Calculated properties

Q: What does DD-r2SCAN give for the tin–nitrogen complex (Sn_Hf–N_O) in monoclinic HfO2 (most stable configuration of each charge state) (remark: not checked against measurements)?
A: The lowest diagonal component of the elastic dipole tensor in its principal axes, for charge state +1 and a Fermi level at the valence band edge (positive if it swells the crystal) is -2.8 eV, the intermediate principal value of the elastic dipole tensor (positive = expansive) for charge state +1, Fermi level at the VBM is 0.2 eV and the maximum principal elastic dipole, charge +1, EF − E_VBM = 0 (positive for expansion) is 13.5 eV.

Task: estimate the DD-r2SCAN result for C on Si's site next to S on C's site in 4H-SiC (space group P63mc) (in its lowest form at each charge) (remark: not checked against measurements).
Answer: lowest diagonal component of the elastic dipole tensor in its principal axes, for charge state +1 and a Fermi level at the valence band edge (positive if it swells the crystal) -6.0 eV, intermediate principal value of the elastic dipole tensor (positive = expansive) for charge state +1, Fermi level at the VBM -0.6 eV and maximum principal elastic dipole, charge +1, EF − E_VBM = 0 (positive for expansion) 15.1 eV

Q: What does r²SCAN give for the tellurium–platinum complex (Te_Si–Pt_Si) in Si (most stable configuration of each charge state) (remark: the spin is unsure)?
A: The lowest principal value of the force dipole tensor at defect charge q = 0 (positive when it dilates the crystal) is -3.1 eV, the second-largest principal component of the elastic dipole tensor for charge state 0 (positive if the defect expands the lattice) is 11.9 eV and the highest principal component of the elastic dipole tensor, P_max (charge state 0, positive for expansion of the host) is 12.0 eV.